formula  space group  theory  result  experiment
RbK₂SeF  #123  r²SCAN+rVV10  density-of-states mass of conduction electrons 0.31 m0; 300 K effective density of conduction-band states NC 4.4e+18 per cm³; energy separation to the next conduction band 1.08 eV; hole effective mass mp* 1.5 m0; valence-band density-of-states effective mass 2.8 m0; effective density of states in the valence band at room temperature 1.2e+20 per cm³  -
GaV₄Te₄Se₄  #216  DFT-r2SCAN  density-of-states mass of conduction electrons 2.2 m0; 300 K effective density of conduction-band states NC 8.1e+19 per cm³; splitting between the lowest CB and the next like-spin CB 0.00 eV; separation between Ec↑ and Ec↓ 0.10 eV; hole effective mass mp* 2.3 m0; valence-band density-of-states effective mass 3.9 m0  -
Cs₃LiMg₂Br₈  #164  r²SCAN+rVV10  density-of-states mass of conduction electrons 0.37 m0; 300 K effective density of conduction-band states NC 5.6e+18 per cm³; energy separation to the next conduction band 1.12 eV; hole effective mass mp* 5.3 m0; valence-band density-of-states effective mass 8.3 m0; effective density of states in the valence band at room temperature 6e+20 per cm³  -
Tl₂MnTeO₆  #163  r²SCAN+U+rVV10  density-of-states mass of conduction electrons 2.1 m0; 300 K effective density of conduction-band states NC 7.5e+19 per cm³; splitting between the lowest CB and the next like-spin CB 0.03 eV; hole effective mass mp* 0.45 m0; valence-band density-of-states effective mass 0.43 m0; effective density of states in the valence band at room temperature 7.1e+18 per cm³  -
Tl₂TiBr₆  #225  r²SCAN+rVV10  density-of-states mass of conduction electrons 4.1 m0; 300 K effective density of conduction-band states NC 2.1e+20 per cm³; energy separation to the next conduction band 0.00 eV; hole effective mass mp* 1.2 m0; valence-band density-of-states effective mass 6.6 m0; effective density of states in the valence band at room temperature 4.2e+20 per cm³  -
hexagonal RbNiF₃  #194  r²SCAN+U  density-of-states mass of conduction electrons 6.7 m0; 300 K effective density of conduction-band states NC 4.4e+20 per cm³; splitting between the lowest CB and the next like-spin CB 0.00 eV; separation between Ec↑ and Ec↓ 0.06 eV; hole effective mass mp* 31 m0; valence-band density-of-states effective mass 16 m0  -
NpBr₄Cl₂  #2  r²SCAN+rVV10  density-of-states mass of conduction electrons 13 m0; 300 K effective density of conduction-band states NC 1.2e+21 per cm³; splitting between the lowest CB and the next like-spin CB 0.01 eV; hole effective mass mp* 4.0 m0; valence-band density-of-states effective mass 5.3 m0; effective density of states in the valence band at room temperature 3.1e+20 per cm³  -
parabrandtite (Ca₂Mn(AsO₄)₂·2H₂O)  -  r²SCAN+U  density-of-states mass of conduction electrons 0.47 m0; 300 K effective density of conduction-band states NC 8e+18 per cm³; splitting between the lowest CB and the next like-spin CB 1.24 eV; valence-band density-of-states effective mass 23 m0; effective density of states in the valence band at room temperature 2.8e+21 per cm³; VB1–VB2 splitting in the spin channel of the VBM 0.43 eV  -
SrY₂S₄  #122  DFT-r2SCAN  density-of-states mass of conduction electrons 1.2 m0; 300 K effective density of conduction-band states NC 3.1e+19 per cm³; energy separation to the next conduction band 0.01 eV; hole effective mass mp* 1.2 m0; valence-band density-of-states effective mass 3.5 m0; effective density of states in the valence band at room temperature 1.6e+20 per cm³  -
Mg2Ni3O8  P63mc  r²SCAN+U  density-of-states mass of conduction electrons 3.4 m0; 300 K effective density of conduction-band states NC 1.6e+20 per cm³; energy separation to the next conduction band 0.02 eV; hole effective mass mp* 3.7 m0; valence-band density-of-states effective mass 5.6 m0; effective density of states in the valence band at room temperature 3.3e+20 per cm³  -
C₁₄H₁₈N₄Se₂  #2  r²SCAN+rVV10  density-of-states mass of conduction electrons 8.3 m0; 300 K effective density of conduction-band states NC 6.1e+20 per cm³; energy separation to the next conduction band 0.01 eV; hole effective mass mp* 6.5 m0; valence-band density-of-states effective mass 6.9 m0; effective density of states in the valence band at room temperature 4.6e+20 per cm³  -
CuZn3O(PO4)2  C2/m  DFT-r2SCAN  density-of-states mass of conduction electrons 16 m0; 300 K effective density of conduction-band states NC 1.7e+21 per cm³; splitting between the lowest CB and the next like-spin CB 0.00 eV; hole effective mass mp* 4.7 m0; valence-band density-of-states effective mass 4.7 m0; effective density of states in the valence band at room temperature 2.5e+20 per cm³  -
K₄V₂O₅Se₂  #12  DFT-r2SCAN  density-of-states mass of conduction electrons 2.2 m0; 300 K effective density of conduction-band states NC 8.3e+19 per cm³; energy separation to the next conduction band 0.69 eV; hole effective mass mp* 3.7 m0; valence-band density-of-states effective mass 5.4 m0; effective density of states in the valence band at room temperature 3.1e+20 per cm³  -
C₁₀H₁₆O  #4  r²SCAN+rVV10  density-of-states mass of conduction electrons 12 m0; 300 K effective density of conduction-band states NC 9.9e+20 per cm³; energy separation to the next conduction band 0.00 eV; hole effective mass mp* 16 m0; valence-band density-of-states effective mass 13 m0; effective density of states in the valence band at room temperature 1.2e+21 per cm³  -
Bi₂TeSCl₂  #156  r²SCAN+rVV10  density-of-states mass of conduction electrons 1.0 m0; 300 K effective density of conduction-band states NC 2.6e+19 per cm³; energy separation to the next conduction band 1.06 eV; hole effective mass mp* 2.5 m0; valence-band density-of-states effective mass 5.5 m0; effective density of states in the valence band at room temperature 3.2e+20 per cm³  -
AgGaGe₂Se₆  #9  r²SCAN+rVV10  density-of-states mass of conduction electrons 2.0 m0; 300 K effective density of conduction-band states NC 7e+19 per cm³; energy separation to the next conduction band 0.15 eV; hole effective mass mp* 5.4 m0; valence-band density-of-states effective mass 9.6 m0; effective density of states in the valence band at room temperature 7.4e+20 per cm³  -
Ga₂Te₃  #109  r²SCAN+rVV10  density-of-states mass of conduction electrons 0.97 m0; 300 K effective density of conduction-band states NC 2.4e+19 per cm³; energy separation to the next conduction band 0.85 eV; hole effective mass mp* 0.62 m0; valence-band density-of-states effective mass 1.2 m0; effective density of states in the valence band at room temperature 3.2e+19 per cm³  Ga2Te3 (α, cubic, F-43m): hole mass 0.23 m_e
WSF4  Pca21  r²SCAN+U+rVV10  density-of-states mass of conduction electrons 10 m0; 300 K effective density of conduction-band states NC 8.4e+20 per cm³; energy separation to the next conduction band 0.00 eV; hole effective mass mp* 17 m0; valence-band density-of-states effective mass 9.8 m0; effective density of states in the valence band at room temperature 7.8e+20 per cm³  -
NaIO₃  #173  DFT-r2SCAN  density-of-states mass of conduction electrons 2.3 m0; 300 K effective density of conduction-band states NC 8.6e+19 per cm³; energy separation to the next conduction band 0.54 eV; hole effective mass mp* 7.5 m0; valence-band density-of-states effective mass 12 m0; effective density of states in the valence band at room temperature 1e+21 per cm³  -
C₁₄H₁₈Cl₂N₂PdS₂  #14  r²SCAN+rVV10  density-of-states mass of conduction electrons 13 m0; 300 K effective density of conduction-band states NC 1.2e+21 per cm³; energy separation to the next conduction band 0.00 eV; hole effective mass mp* 6.4 m0; valence-band density-of-states effective mass 4.4 m0; effective density of states in the valence band at room temperature 2.3e+20 per cm³  -
TlNbF₆  #148  DFT-r2SCAN  density-of-states mass of conduction electrons 17 m0; 300 K effective density of conduction-band states NC 1.7e+21 per cm³; energy separation to the next conduction band 0.00 eV; hole effective mass mp* 2.1 m0; valence-band density-of-states effective mass 4.3 m0; effective density of states in the valence band at room temperature 2.2e+20 per cm³  -
RbAgBrF  #187  r²SCAN+rVV10  density-of-states mass of conduction electrons 0.32 m0; 300 K effective density of conduction-band states NC 4.5e+18 per cm³; energy separation to the next conduction band 4.00 eV; hole effective mass mp* 1.4 m0; valence-band density-of-states effective mass 2.9 m0; effective density of states in the valence band at room temperature 1.3e+20 per cm³  -
C₄H₈Cl₄N₃O₂P₃  #9  r²SCAN+rVV10  density-of-states mass of conduction electrons 11 m0; 300 K effective density of conduction-band states NC 9.2e+20 per cm³; energy separation to the next conduction band 0.00 eV; hole effective mass mp* 6.8 m0; valence-band density-of-states effective mass 9.5 m0; effective density of states in the valence band at room temperature 7.3e+20 per cm³  -
Cs₂CaCrI₆  #12  r²SCAN+U+rVV10  density-of-states mass of conduction electrons 5.2 m0; 300 K effective density of conduction-band states NC 2.9e+20 per cm³; splitting between the lowest CB and the next like-spin CB 2.03 eV; hole effective mass mp* 3.8 m0; valence-band density-of-states effective mass 4.1 m0; effective density of states in the valence band at room temperature 2.1e+20 per cm³  -